Simulation summary

SrAu2ZnGa intermetallic (space group I-4m2); PBEsol; enthalpy of formation: -0.5 eV/atom
HfSi5C6 (space group R3), +3% biaxial strain in the (0001) plane, other dimensions held; PBEsol; ε(0): 15